- beta-Ga2Se3 (space group Cc), Co substituting for Ga (site 2 of 2), 1 in 12: DFT (LDA) (remark: doubtful: the moment doesn't fit the electron count, so bands are partly filled on this k-mesh) total spin magnetic moment of the cell 2.596 μ_B, maximum spin magnetic moment on a single atom 1.962 μ_B
- CoFr2F6 (space group Fm-3m, cubic), Cs incorporated on the Fr sublattice (Cs_{Fr}), 12.5% Cs: DFT (r2SCAN) total spin magnetic moment of the cell 20 μ_B, maximum spin magnetic moment on a single atom 3.445 μ_B
- LiCa2ReO6 (space group C2/m), neutral Li vacancy, 40-atom cell: DFT (r2SCAN) total spin magnetic moment of the cell 0.995 μ_B, maximum spin magnetic moment on a single atom 0.070 μ_B
- cubic BaF2 (space group Fm-3m), Lu substituting for Ba, 1 in 8: DFT-PBEsol total spin magnetic moment of the cell 1 μ_B, maximum spin magnetic moment on a single atom 0.024 μ_B
- Ga4InP5 (space group R3m, rhombohedral), neutral Ga monovacancy (V_{Ga}) (site 2 of 4), 30-atom cell: r2SCAN0 (remark: doubtful) total spin magnetic moment of the cell 0.001 μ_B, maximum spin magnetic moment on a single atom 0.020 μ_B
- scheelite-type barium molybdate(VI), Ag incorporated on the Mo sublattice (Ag_{Mo}), 1 in 4: DFT-PBEsol total spin magnetic moment of the cell 3 μ_B, maximum spin magnetic moment on a single atom 0.544 μ_B
- Al2Ga5As6Sb (space group R3m, rhombohedral), neutral Sb self-interstitial (Sb_{i}), 42-atom cell: HISS (remark: doubtful) total spin magnetic moment of the cell 0.000 μ_B, maximum spin magnetic moment on a single atom 0.067 μ_B
- MgFr2H4 (space group I4/mmm, tetragonal), neutral Mg monovacancy (V_{Mg}), 63-atom cell: DFT (r2SCAN) (remark: doubtful: the cell's symmetry or starting geometry may have kept it from a lower structure) total spin magnetic moment of the cell 2 μ_B, maximum spin magnetic moment on a single atom 0.309 μ_B
- Na2ThP2 (space group P-3m1), Si substituting for P, 1 in 18: PBEsol+SOC total spin magnetic moment of the cell 0.983 μ_B, maximum spin magnetic moment on a single atom 0.148 μ_B, maximum absolute site-resolved orbital moment m_orb 0.017 μ_B
- indium orthovanadate-V, Li incorporated on the vanadium sublattice (Li_{V}), 1 in 4: DFT-PBEsol total spin magnetic moment of the cell 4 μ_B, maximum spin magnetic moment on a single atom 0.505 μ_B
- BiTlNaCs (space group R3m, rhombohedral), Se incorporated on the Bi sublattice (Se_{Bi}), 1 in 8: DFT-PBEsol (remark: doubtful: the moment doesn't fit the electron count, so bands are partly filled on this k-mesh) total spin magnetic moment of the cell 0.778 μ_B, maximum spin magnetic moment on a single atom 0.080 μ_B
- Al2VCl8 (space group C2/c, monoclinic), neutral vanadium antisite on the Al site, 44-atom cell: r2SCAN+D3(BJ) total spin magnetic moment of the cell 14 μ_B, maximum spin magnetic moment on a single atom 2.607 μ_B